crystal; method; remark; result
PbS (100) with a PbTe (100) overlayer; r²SCAN+rVV10; -; "work of separation 0.438 J/m^2; minimum interfacial distance 3.32 angstrom; potential step due to the interface dipole 0.176 eV"
Cr (110) coating on Ta-terminated tungsten carbide-type TaN (0001); r²SCAN+rVV10; -; "work of separation 5.14 J/m^2; work of adhesion W_ad (at most 2γ_metal) 5.14 J/m^2; equilibrium contact angle 50.3 degrees; equilibrium interfacial distance d_0 2.41 angstrom"
Fm-3m ThN(100) on I41/amd Mo2N(100); r²SCAN+rVV10; -; "work of separation 2.29 J/m^2; minimum interfacial distance 2.07 angstrom; V_CPD -1.67 eV"
AlGaN₂ (100) [wurtzite (11-20)] with a Rh (110) overlayer, coincidence cell 2; r²SCAN+rVV10; this method failed a lab check: work of separation; work of separation 2.50 J/m^2
PbTe (100) with a Ge (100) overlayer; r²SCAN+rVV10; -; "work of separation 0.796 J/m^2; minimum interfacial distance 2.69 angstrom; potential step due to the interface dipole 0.585 eV"
monoclinic Al₂O₃ (100) with a SnF₄ (001) overlayer; r²SCAN+rVV10; -; "work of separation 0.272 J/m^2; minimum interfacial distance 2.20 angstrom; potential step due to the interface dipole -0.0680 eV"
YNiBi (110) with a RuAl₂ (111) overlayer; r²SCAN+rVV10; -; "work of separation 1.98 J/m^2; minimum interfacial distance 2.33 angstrom; potential step due to the interface dipole 0.626 eV"
AlN (11-20) with a K₃OI (110) overlayer; r²SCAN+rVV10; -; "work of separation 0.295 J/m^2; minimum interfacial distance 2.87 angstrom; potential step due to the interface dipole -1.06 eV"
P63/mmc Ta2AlC(0001) on P63mc AlN(10-10), fit 4; r²SCAN+rVV10; this method failed a lab check: work of separation; work of separation 2.93 J/m^2
ZnWO₄ (110) with a cubic HfO₂ (110) overlayer; r²SCAN+rVV10; -; "work of separation 3.08 J/m^2; minimum interfacial distance 1.96 angstrom; potential step due to the interface dipole -2.26 eV"
MgBe₂N₂ (0001) with a CeO₂ (111) overlayer; r²SCAN+rVV10; -; "work of separation 0.801 J/m^2; minimum interfacial distance 1.62 angstrom; potential step due to the interface dipole -0.206 eV"
SbI₃ (0001) with a BaF₂ (111) overlayer; r²SCAN+rVV10; -; "work of separation 0.266 J/m^2; minimum interfacial distance 3.52 angstrom; potential step due to the interface dipole -0.0739 eV"
MgPd (110) with a Cu (111) overlayer, coincidence cell 3; r²SCAN+rVV10; -; "work of separation 2.88 J/m^2; minimum interfacial distance 2.58 angstrom; V_CPD 0.724 eV"
CaO (100) with a RbCl (100) overlayer, coincidence cell 2; r²SCAN+rVV10; -; "work of separation 0.269 J/m^2; minimum interfacial distance 3.17 angstrom; potential step due to the interface dipole -0.400 eV"
HgI₂ (001) with a Pt (100) overlayer; r²SCAN+rVV10; this method failed a lab check: work of separation; work of separation 1.28 J/m^2
Os(0001) on ZrC(001) (rock salt structure); r²SCAN+rVV10; -; "work of separation 3.34 J/m^2; work of adhesion W_ad (at most 2γ_metal) 3.34 J/m^2; equilibrium contact angle 94.7 degrees; equilibrium interfacial distance d_0 1.54 angstrom"